Simulation summary

AgMg2GaS4 (space group I-42m); MPB, on r2SCAN+rVV10 with the gap of HSE06; smallest centre-to-centre separation of a waveguide pair at λ = 1310 nm: 1761 nm
CsTlO2 (space group R-3m); MPB, on r2SCAN+rVV10 with the gap of HSE06; smallest centre-to-centre separation of a waveguide pair at λ = 1310 nm: 1665 nm
SnSe2 (tin diselenide) (space group I-42d); MPB, on r2SCAN with the gap of HSE06; smallest centre-to-centre separation of a waveguide pair at λ = 1310 nm: 1170 nm
AgAlSeS (space group I2_12_12_1); MPB, on r2SCAN with the gap of HSE06; smallest centre-to-centre separation of a waveguide pair at λ = 1310 nm: 1528 nm
CaI2 (calcium iodide) (space group P-3m1); MPB, on r2SCAN with the gap of HSE06; smallest centre-to-centre separation of a waveguide pair at λ = 1310 nm: 2232 nm
MgGaH5 (space group Pnma); MPB, on r2SCAN+rVV10 with the gap of HSE06; smallest centre-to-centre separation of a waveguide pair at λ = 1310 nm: 2871 nm
chalcopyrite copper aluminum disulfide (space group I-42d); MPB, on r2SCAN with the gap of HSE06; smallest centre-to-centre separation of a waveguide pair at λ = 1310 nm: 1517 nm
KTlO2 (space group R-3m); MPB, on r2SCAN+rVV10 with the gap of HSE06; smallest centre-to-centre separation of a waveguide pair at λ = 1310 nm: 1830 nm
MgAl2GeN4 (space group I-42m); MPB, on r2SCAN with the gap of HSE06; smallest centre-to-centre separation of a waveguide pair at λ = 1310 nm: 1983 nm
α-zinc chloride; MPB, on r2SCAN with the gap of HSE06; smallest centre-to-centre separation of a waveguide pair at λ = 1310 nm: 3160 nm
SrCuScS3 (space group Cmcm); MPB, on r2SCAN with the gap of HSE06; smallest centre-to-centre separation of a waveguide pair at λ = 1310 nm: 1305 nm
Ba2Cu2S3 (space group C2/m); MPB, on r2SCAN with the gap of HSE06; smallest centre-to-centre separation of a waveguide pair at λ = 1310 nm: 1433 nm
Mg4TeSe2S (space group P-4m2); MPB, on r2SCAN+rVV10 with the gap of HSE06; smallest centre-to-centre separation of a waveguide pair at λ = 1310 nm: 1852 nm
chalcopyrite AgGaSe2 (space group I-42d); MPB, on r2SCAN with the gap of HSE06; smallest centre-to-centre separation of a waveguide pair at λ = 1310 nm: 1204 nm
Al2SiTe (space group I-42d); MPB, on r2SCAN with the gap of HSE06; smallest centre-to-centre separation of a waveguide pair at λ = 1310 nm: 988 nm